crystal, symmetry, system, method, remark, result
Pd2Y3Zn, "P4/mmm, No. 123", "Li_Pd defect, 1 in 8", DFT-r2SCAN, -, lattice constant a 3.547 Å; lattice constant c 10.47 Å; mean distance from the doped site to its 14 nearest neighbours 3.262 Å; change in volume per atom 0.926 %
BaNiCu2, R-3m, "(11-20) surface, 4.2 Å film", PET-OMat-S (machine-learned potential), -, surface energy 0.89 J/m2
Hf2N6Sc3Zr, "C2/m, No. 12", "(010) facet, 9.5 Å film", TM, "doubtful: the k-mesh, or the interpolation on it, may be too coarse", work function 3.04 eV
Hf4Se8Te2Zr, -, "Zr_Hf (q = 0) defect (site 2 of 4) in a sheet, 30-atom cell", sX-LDA, doubtful: the cell may not be fully relaxed, electron affinity 5.28 eV